Task: estimate the DFT (PBEsol) result for HfZrN2 (P4mm) (+2% biaxial strain in the (001) plane, other dimensions held).
Answer: average nearest-neighbor distance ⟨dNN⟩ 2.257 angstrom, shortest Zr nearest-neighbour distance 2.289 angstrom and longest Zr bond length in the first coordination shell 2.315 angstrom

Q: What does rev-vdW-DF2 give for GeSb2S4 (R3m, no. 160) ((0001) plane strained biaxially by -2.4%, remaining dimensions unchanged)?
A: The average nearest-neighbor distance ⟨dNN⟩ is 2.636 angstrom, the shortest S nearest-neighbour distance is 2.495 angstrom and the longest S bond length in the first coordination shell is 2.887 angstrom.